DFT results

The (100) facet of stannite CuZn$_{2}$InS$_{4}$ (space group No. 121) (13.6 Å thick) was studied in HISS, where its ionization potential equals 6.14 eV.

Within TM, the (100) facet of Ba$_{2}$YO$_{3}$F (space group No. 129) (6.5 Å thick) is found to have an ionization potential of 3.51 eV.